First-principles data

Within PBEsol, interstitial Cr diffusion in disilicon dinitride oxide (#36) (path: the lowest for long-range travel along one line, charge +1) (remark: the supercell may bias an open shell's anisotropy; not checked against measurements) is found to have a strain derivative of the migration barrier for biaxial strain in the (001) plane (tensile positive) of -97 meV/% and a strain derivative of the migration barrier for uniaxial stress along [100] (tensile strain positive) of -4 meV/%.